DFT results

trigonal La3Pd6Zn2Al in P-3m1, (10-10) face, 14.7 Å thin film; DFT-PBEsol; mean density of states in a window of roughly ±0.2 eV centred on EF: 0.555 states/eV per atom
tetragonal Zr2Ni2Ag in P4/mbm, (100) face, 10.5 Å thin film; DFT (LDA) (remark: doubtful: the average over energy may be far from the value at the Fermi level itself, and can even change the other way); mean density of states in a window of roughly ±0.2 eV centred on EF: 0.750 states/eV per atom
Zr3FeAl3Si2 in P-62m, (10-10) surface, 22.8 Å film; HISS; mean density of states in a window of roughly ±0.2 eV centred on EF: 0.317 states/eV per atom
AuAg2In in I4/mmm, (100) surface, 8.2 Å film; r2SCAN+SOC (remark: doubtful); mean density of states in a window of roughly ±0.2 eV centred on EF: 0.373 states/eV per atom